## the reaction N2H4* → 2 NH2* on Ru(0001) precovered with 5.9 Cl per nm², 1.02 nm² cell
harmonic transition-state theory on RPBE//rev-vdW-DF2 results
log10 of the rate constant of the forward reaction in s⁻¹ at 200 °C: 8.4
log10 of the rate constant of the forward reaction in s⁻¹ at 300 °C: 9.3
log10 of the rate constant of the forward reaction in s⁻¹ at 400 °C: 9.9
common logarithm of the rate constant of the back reaction in s⁻¹ per site, at 300 °C and unit coverages: -0.2

## the reaction CH3OH* → CH3* + OH* on Mo(321) precovered with 1.8 acac per nm², 1.67 nm² cell, acac: acetylacetonate
harmonic transition-state theory on r2SCAN+rVV10//rev-vdW-DF2 results
remark: the same calculation in rev-vdW-DF2 missed its lab check on clean surfaces' barriers; the layer has a lower arrangement that the search missed; the program warned about an electronic state
log10 of the rate constant of the forward reaction in s⁻¹ at 200 °C: 5.6
log10 of the rate constant of the forward reaction in s⁻¹ at 300 °C: 7.0
log10 of the rate constant of the forward reaction in s⁻¹ at 400 °C: 8.0
common logarithm of the rate constant of the back reaction in s⁻¹ per site, at 300 °C and unit coverages: -15.4